Compound; Symmetry; System; Functional; Result
Ti3Fe2Ga3; P-62m; (10-10) surface, ending in half a plane of TiGa over Ga; r2SCAN; moment within spheres of topmost atoms (Ti) 0.63 μB
Tl2SrGeO4; Pmn21; -; r²SCAN+rVV10; "layer electron affinity 2.27 eV; layer thickness between outermost nuclei 5.39 Å; layer spacing in the crystal 8.03 Å; shortest contact between layers 3.75 Å"